First-principles data

With r²SCAN+rVV10, we obtain for the reaction O-H* + O-Ni(acac)* → (O)2Ni* + Hacac (later ligand exchange; following O-H* + Ni(acac)2 → O-Ni(acac)* + Hacac; the grafted Ni is bonded to one O, one OH and one Si of the surface) on OH-terminated amorphous SiO$_2$ (4.1 OH/nm²) (1.45 nm² cell) (remark: a structure isn't fully relaxed; one patch of a glass that a learned potential made) a Bader charge of reacting Ni (TS) of 1.10 e.